PET-OMAD-S (machine-learned potential) predicts that PdAgSn4 in P4/mmm (remark: without LO-TO splitting) has a top optical phonon of 151 cm⁻¹. r2SCAN meta-GGA gives NbSbO5 in P4/nmm a density of 4.928 g/cm³, a mean distance to the nearest neighbour of 1.847 Å, a lattice constant a of 7.045 Å, a lattice constant c of 4.001 Å and a mean distance from the Sb site to its 4 nearest neighbours of 1.867 Å. r2SCAN meta-GGA predicts that tetragonal AuAg in P4/nmm has a density of states within about 0.2 eV of the Fermi level of 0.266 states/eV per atom and an energy relative to the P21/m structure of 43.04 meV/atom. WC gives tetragonal Cu$_2$Al$_5$ in I4/mmm (biaxially strained by -2.25% in the (100) plane) a density of states within about 0.2 eV of the Fermi level of 0.350 states/eV per atom. r2SCAN+SOC gives tetragonal Nb$_2$MoAu$_2$ in I4/mmm a theoretical band gap of 0.00 eV. rVV10 predicts that NaLiV2S4 in P-3m1 has a lowest optical phonon at the zone centre (negative if imaginary) of 65.15 cm⁻¹. r2SCAN meta-GGA predicts that rhombohedral In$_4$Ga$_3$N$_6$Sb in R3m has a density of states within about 0.4 eV of the Fermi level of 0.087 states/eV per atom. RS-DDH gives tetragonal BeGa$_2$Te$_4$ in I$\bar{4}$ a theoretical smallest direct gap of 1.750 eV.